| Compound | Space group | Method | Result | observed |
|---|---|---|---|---|
| Zn2Ga3MoO8 | No. 95 | DFT-HSE06 | computed smallest valence-to-conduction band separation at the same k-point 2.03 eV; density 6.28 g cm⁻³; energy relative to competing phases 25 meV/atom | - |
| 3C-SiC | F-43m | DFT-HSE06 | computed smallest valence-to-conduction band separation at the same k-point 5.73 eV | smallest direct gap = 6.0 eV (cubic, 300 K) |